Calculated properties

clean (0001) surface of ruthenium, C atom (in C8H20N2Si; bonded to 2 H, N and C; one of 4 alike) of reacted SiH2(NEt2)2 (split into C8H20N2Si (on Ru) and 2 × H (on Ru)), surface coverage 0.63 nm⁻²
functional: r²SCAN+rVV10
remark: other products may be lower
smallest bonded C–H distance: 1.10 Å
max. C-H bond distance: 1.12 Å
C–N bond length: 1.46 Å
d(C–C): 1.52 Å
height along the surface normal, measured from the adsorbate-free slab's topmost heavy atom: 3.2 Å

CNH(ads) → NH(ads) + C(ads) on Ir(111)
functional: rev-vdW-DF2
length of the breaking C-N bond in the transition state: 1.74 Å
magnitude of the imaginary frequency at the transition state in the rigid-slab approximation: 455 cm^-1
Bader charge on the adsorbate in the transition state (net): -0.75 e
ZPE correction to the forward barrier: -0.03 eV

a-SiO₂ with a surface OH coverage of 4.1 per nm², reaction O-H* + Mo(NtBu)2(NMe2)2 → O-Mo(NtBu)2(NMe2)* + HNMe2 (Mo(NtBu)2(NMe2)2 = bis(tert-butylimido)bis(dimethylamido)molybdenum) at a full inhibitor layer of trimethoxy(propyl)silane (bound by Si(nPr)(OMe)3 + H* → SiC5H13O2* + CH4O; 2.8 per nm²), less one molecule per cell,, 10 Pa gas pressure, 1.45 nm² cell
functional: transition-state theory on ωB97M-V//r²SCAN+rVV10
remark: not checked against measurements; one patch of a glass that a learned potential made; the slab has a lower form; with estimated vibrations
Arrhenius parameter Ea for the rate constant from the adsorbed state at 250 °C: 0.72 eV
log10 k_fwd (k_fwd in s⁻¹, adsorbed reactant) at 250 °C: 3.0
log kb (base 10, backward reaction, s⁻¹) at 250 °C: 6.1
Arrhenius-form activation energy for release of the gaseous product from the surface at 250 °C: 1.05 eV
log10 of the desorption rate constant of the gaseous product in s⁻¹ at 250 °C: 9.4
log10 of the reaction probability at 250 °C: -7.3

reaction Ti(N(CH3)2)2Cl2* → Ti(N(CH3)2)2Cl* + Cl* on N/Ti-terminated TiN(100)
functional: harmonic transition-state theory on rev-vdW-DF2
remark: this method missed its lab check on barriers
log10 of the forward rate coefficient in s⁻¹ at 200 °C: 1.8
log10 of the forward rate coefficient in s⁻¹ at 300 °C: 3.9
log10 of the forward rate coefficient in s⁻¹ at 400 °C: 5.3
log10 of the reverse rate constant in s⁻¹ at 300 °C, per site at unit coverages: 10.1
log10 of the fraction of gas-phase collisions with the surface that lead to reaction at 300 °C: 0.0

gaseous Ta(NH2)3, name: triamidotantalum
functional: B2GP-PLYP-D3(BJ)//ωB97X-D3(BJ)
relative electronic energy of the triplet (singlet = 0): 0.27 eV

CO on the Sc/Si-terminated ScSi(010) surface (c < a < b setting)
functional: r²SCAN+rVV10//rev-vdW-DF2
remark: the same calculation in rev-vdW-DF2 missed its lab check on binding energies; the program warned about an electronic state
Gibbs adsorption energy within the harmonic approximation at 200 °C and 10 Pa: -0.56 eV
Gibbs adsorption energy within the harmonic approximation at 300 °C and 10 Pa: -0.32 eV
Gibbs adsorption energy within the harmonic approximation at 400 °C and 10 Pa: -0.08 eV

V_O near the HfO₂/Si(001) interface, 0.3 Å into the amorphous HfO2 from interface 1, the upper (001) face of Si against HfO2, total charge 0, reaction: among the atoms of the O vacancy + H2, a step that breaks Si-H, Si-H and O-Hf and forms Si-H and Si-H
functional: HISS
remark: one path at one site in one model; a more direct path may be much lower; not checked against measurements
barrier for the forward reaction: 1.35 eV
reverse barrier: 1.05 eV

single Hf adatom on a freestanding 1T-PtSe₂ monolayer
functional: r²SCAN+rVV10
remark: the same atoms are lower as another defect; not checked against measurements
formation energy of the neutral defect relative to hcp Hf: -0.13 eV